Simulation summary

compound & symmetry & case & theory & remark & result & lab value \\
\hline
SnCSi$_2$O$_8$ & C2 & ε$_{biax}$ = -0.75% in the (001) plane & PBE & - & effective mass of electrons 0.67 m₀ & - \\
In$_2$Al$_3$P$_2$As$_3$ & R3m & under an applied pressure of 2 GPa & PBEsol & - & volume 23.2 Å³/atom & - \\
WMoSe$_3$Te & P3m1 & -1.5% strain applied along the [1$\bar{1}$00] axis & PBEsol & - & computed band gap 0.45 eV & - \\
calcite-type InBO3 & R-3c & -4.5% biaxial strain in the (10-10) plane, other dimensions held & r2SCAN & - & computed E$_g$^dir 4.904 eV & - \\
rhombohedral AsBrMg$_2$ & R-3m & ε$_{biax}$ = +1% in the (10-10) plane & HSE06@PBE & - & computed band gap 1.29 eV & - \\
cubic strontium titanium trioxide & - & ε$_{biax}$ = -0.8% in the (001) plane & GW (G0W0 from PBE) & - & computed band gap 3.39 eV & unstrained SrTiO3 (cubic perovskite, Pm-3m): band gap = 3.1 eV \\
Cs$_2$Li$_3$CoO$_4$ & Ibam & - & PBE+U & - & lattice parameter a 5.100 Å; b 10.16 Å; unit-cell parameter c 11.82 Å & - \\
Li$_3$AlGa$_2$S$_6$ & - & 2D slab & HSE06 & - & computed E$_g$^dir 3.907 eV & - \\
ScCoSi & Pnma & [100] axis strained by -2.25%, remaining dimensions unchanged & PBEsol & doubtful: the average over energy may be far from the value at the Fermi level itself, and can even change the other way & density of electronic states g(E) within roughly 0.4 eV on either side of the Fermi level 0.535 states/eV per atom & - \\
CuAu-ordered Ga$_2$AsSb & - & lattice parameters set to Ga$_2$PSb values & PBE & - & mean NN distance 2.510 Å; average distance from the As site to its 4 nearest neighbors 2.480 Å & - \\
Tl$_3$SbTe$_3$ & R3m & - & MACE-MPA-0 (machine-learned potential) & doubtful: it relaxed to a cell whose proportions differ from the given one's by over 8% & volume 38.5 Å³/atom & - \\
YFeGe$_3$ & Cmmm & - & PBE & - & formation enthalpy -0.43 eV atom⁻¹ & - \\
SnGe$_5$N$_8$ & I$\bar{4}$ & - & PBEsol & - & lattice parameter a 6.902 Å; unit-cell parameter c 6.970 Å; theoretical density 5.939 g cm⁻³; mean NN distance 1.855 Å & - \\
Mg$_3$Cd$_3$Sb$_4$ & P$\bar{4}$2m & - & LDA & doubtful: it includes the strain energy of another functional's geometry & formation enthalpy -0.04 eV atom⁻¹ & - \\
Ta2O5 & Pmmn & - & PBEsol & doubtful: it includes the strain energy of another functional's geometry & formation enthalpy -2.84 eV atom⁻¹ & Ta2O5 (phase not stated): formation enthalpy = -2090 kJ/mol (298 K) \\
CdZnTe$_2$ & P$\bar{4}$m2 & ε$_{biax}$ = -1% in the (001) plane & SevenNet-0 (machine-learned potential) & - & volume 32.6 Å³/atom & - \\
DyPtBi & F-43m & - & PBE & - & bulk modulus 75 GPa & - \\
Ta$_3$Al$_3$C$_5$ & P6$_3$/mmc & under an applied pressure of 5 GPa & PBEsol & - & relative change in volume ΔV/V$_0$ -1.953 % & - \\
BNT & I$\bar{4}$2m & - & PBE & - & computed E$_g$^dir 2.055 eV & Na0.5Bi0.5TiO3 (alloy, R3c): optical gap = 3.03 eV (ceramic, direct-gap Tauc plot, UV-visible Tauc plot) \\
CaZn$_2$Cu$_3$ & Cmmm & [100] axis strained by +3%, remaining dimensions unchanged & PBEsol & - & uniaxial tensile stress (negative in compression) 3.331 GPa & - \\
NaBiPb$_2$O$_6$ & P4mm & - & r2SCAN & doubtful & directionally averaged hole effective mass (harmonic mean) 1.652 m₀ & - \\
In$_2$PSb & R3m & under an applied pressure of 8 GPa & PBEsol & - & volume 27.0 Å³/atom & - \\
Ti$_4$Se$_3$Te$_5$ & P3m1 & - & rev-vdW-DF2 & - & density of electronic states g(E) within roughly 0.4 eV on either side of the Fermi level 0.607 states/eV per atom & - \\
ScPb$_2$BiO$_6$ & Amm2 & - & MACE-MPA-0 (machine-learned potential) & - & frequency of the lowest Γ-point optical mode (negative values denote imaginary frequencies) -45.94 cm⁻¹ & - \\
SnSi$_3$O$_8$ & Immm & - & PBEsol & - & total (electronic + ionic) dielectric constant 26.6 & - \\
HfPtS$_2$Se$_2$ & P3m1 & - & HSE06@PBE & - & computed E$_g$^dir 1.861 eV & - \\
rock-salt lithium hydride & - & - & GW (G0W0 from PBE) & - & computed E$_g$^dir 4.834 eV & - \\
Pd3Ag3Sn2 & R-3m & - & PET-OMat-S (machine-learned potential) & - & volume 18.0 Å³/atom & - \\
In$_2$TeSe & - & 2D slab & r2SCAN & doubtful & conduction band minimum below the vacuum level 4.09 eV & - \\
SiGe & C2/m & ε$_{biax}$ = +0.75% in the (100) plane & PBE & - & d$_{max}$ from Si to its first coordination shell 2.449 Å; lattice strain Δd/d$_0$ of the (100) planes -0.316 % & - \\
WSeTe & - & 2D slab, biaxially strained in plane by -1% & r²SCAN+D3(BJ) & - & computed E$_g$^dir 1.614 eV & - \\
gallium monoselenide & - & 2D slab, +3% in-plane uniaxial strain perpendicular to the shortest lattice vector, other dimensions fixed & PBE & - & strain energy E$_s$ 5.839 meV/atom; uniaxial stress as force per unit width (positive for tension) 1.928 N/m & - \\